{"formula": "Co3PdNi", "sg": "Cmcm, No. 63", "xc": "DFT-r2SCAN", "magnetic moment per atom [μ_B/atom]": 1.3}